Calculated properties

RuCoZn6 (space group Pmm2, No. 25); DFT-PBEsol; volume: 12.8 Å³ per atom
Ba3Cu4Sb4 (space group P-1, No. 2); DFT-PBEsol; density of states within about 0.4 eV of the Fermi level: 0.272 states/eV per atom
NbMoAs2 (space group Pc, No. 7); r2SCAN+SOC; formation energy: -0.51 eV per atom
Zr2AuC (space group P6_3/mmc, No. 194), carbon-site boron (B(C)), 1 out of 8; r2SCAN+rVV10; substitution energy: 0.96 eV
HfTa2WC4 (space group P2/m, No. 10); HISS+SOC (remark: doubtful: it includes the strain energy of another functional's geometry); energy of mixing from Ta3WC4 and Hf3WC4 in the R-3m structure: -23.11 meV/atom
BeCd3Te4 (space group I-42m), Au substituting for Cd (site 1 of 2), 1 in 15; DFT-PBEsol (remark: doubtful: the moment doesn't fit the electron count, so bands are partly filled on this k-mesh); net spin moment of the cell: 0.558 μB; largest spin moment on one atom: 0.072 μB
Mg2Zn4S3Se3 (space group Pm), Cl substituting for Se (site 3 of 3), 1 in 6; DFT-HSE06; substitution energy: 1.56 eV
ordered GaP0.25As0.75 (space group P-4m2, No. 115), neutral phosphorus on the arsenic site (P(As)) (site 2 of 2), 32-atom cell, μi = μi(pure element); PET-OMat-S (machine-learned potential); formation energy: -0.15 eV
Y4InS2 (space group P2_1/m, No. 11), neutral yttrium self-interstitial (Y(i)), 28-atom simulation cell; vdW-DF-cx; density of states within about 0.4 eV of the Fermi level: 0.659 states/eV per atom
Y4OsBr4 (space group C2/c, No. 15), osmium-site rhenium (Re(Os)), 1 out of 4; DFT-PBEsol (remark: doubtful); net spin moment of the cell: 0.181 μB; largest spin moment on one atom: 0.009 μB
NaO2Cl (010) (space group C2/c, No. 15), 12.9 Å thin film; DFT-r2SCAN; electron affinity: 1.66 eV
La8Rh5Ag (space group I-4, No. 82), lanthanum-site zirconium (Zr(La)) (next to 1 Ag and 2 Rh), 1 out of 16; r2SCAN+SOC; density of states within about 0.4 eV of the Fermi level: 0.683 states/eV per atom
LaIrAl2 (001) (space group Cmcm, No. 63), 3.7 Å thin film; DFT-r2SCAN; surface energy: 1.48 J/m²
Ba2PdGa2, (001) film, about 11 Å thick (on the ordered crystal's own axes), with In for the outermost Ga; DFT-HSE06; density of states within about 0.2 eV of the Fermi level: 0.722 states/eV per atom
platinum sesquisulfide (space group C2/m, No. 12); GFN1-xTB (tight binding); density of states within about 0.4 eV of the Fermi level: 0.276 states/eV per atom
VSe2 (space group P63/mmc), sheet, 1 layer; HSE06+D3(BJ); calculated band gap: 0.00 eV
Cs5Hg19 (space group I4/m), In substituting for Hg (4-fold site), 1 in 19; r2SCAN+SOC; density of states within about 0.4 eV of the Fermi level: 0.443 states/eV per atom
Ti6CN2 (space group P42/mnm), As substituting for N, 1 in 8; DFT-r2SCAN; density of states within about 0.4 eV of the Fermi level: 0.516 states/eV per atom
KLi2Sb (space group Pmmn, No. 59); PBE0-1/3; volume: 27.3 Å³ per atom
K3CuC4N4 (space group R3c, No. 161), neutral potassium self-interstitial (K(i)), 48-atom simulation cell; DFT-PBEsol; net spin moment of the cell: 1 μB; largest spin moment on one atom: 0.039 μB
Ca2PF (010) (space group Pmmn, No. 59), 10.6 Å thin film; MGGAC; electron affinity: 1.72 eV
ordered YGa1.5Al1.5 (10-11) (space group R-3m, No. 166), 10.4 Å thin film; optB86b-vdW (remark: doubtful: it includes the strain energy of another functional's geometry); surface energy: 1.19 J/m²
V3P (space group I-4), neutral C interstitial, 32-atom cell, from the pure elements; r2SCAN-L (remark: doubtful: it includes the strain energy of another functional's geometry); formation energy: 1.11 eV
Au3Cu7Ga4 (space group P-1), neutral Ga vacancy (next to 4 Au and 6 Cu), 28-atom cell; DFT-PBEsol; density of states within about 0.4 eV of the Fermi level: 0.313 states/eV per atom